Computed values

- extra H atom placed interstitially in amorphous In-Ga-Sn-Zn oxide with In:Ga:Sn:Zn = 2:1:1:2: DD-PBE0 (remark: a learned potential made the glass; not checked against measurements; only 9 of 18 sites gave a value; in r2SCAN it would probably ionise first at some sites; a larger cell would probably lower r2SCAN's barrier at most sites) σ of the lowest single-hop energy barrier over sites, metal-bound H → hydroxyl, charge -1 0.37 eV
- interstitial F in a non-crystalline In-Ga-Zn mixed oxide (In:Ga:Zn = 1:2:1 by moles of metal): DD-PBE0 (remark: a learned potential made the glass; not checked against measurements; a lower hop is often missed; one hop doesn't show how mobile it is) SD of the lowest hop barrier over sites, F hopping at charge -1 0.35 eV